compound, symmetry, system, theory, result, measured
BaVCl6, R-3, collinear up-up-down state, DFT (PBEsol), maximum local spin moment 1.016 Bohr magnetons; relative energy (FM start = 0) 28.11 meV per V atom; D(E) averaged from about 0.4 eV below to about 0.4 eV above EF 0.500 states/eV per atom; spin polarisation near the Fermi level 31.78 %, -
zinc blende manganese telluride, -, "+1.5% biaxial strain in (111), no Poisson relaxation", r2SCAN meta-GGA, maximum local spin moment 4.540 Bohr magnetons; μ_orb of the most magnetic element 0.011 Bohr magnetons; elastic strain energy 4.285 meV/atom; direction-averaged in-plane stress σip (positive for tension) 1.367 GPa, "unstrained MnTe (NiAs type, P63/mmc): ordered moment = 5 μB (for Mn)"
Na2InNiF8, P2/m, fixed Ag2InNiF8 cell, r2SCAN+rVV10, maximum local spin moment 0.923 Bohr magnetons, -
MgBeMn2Te4, Cm, "ε_[010] = +4.5%, uniaxial", r2SCAN50, maximum local spin moment 4.663 Bohr magnetons, -
Li2InNiF8, Cmmm, at 6 GPa, r2SCAN meta-GGA, maximum local spin moment 0.892 Bohr magnetons, -
Cs2RbMnO4, Imm2, spins up-up-down, r2SCAN meta-GGA, maximum local spin moment 1.689 Bohr magnetons; energy relative to the solution from a ferromagnetic initial guess 0.354 meV per Mn atom, -
Ag2AlFeCl6I2, P1, ferromagnetic configuration, HLE17, maximum local spin moment 3.726 Bohr magnetons, -
molybdenum tetrabromide, C2/m, -, DFT-LDA, maximum local spin moment 0.181 Bohr magnetons, -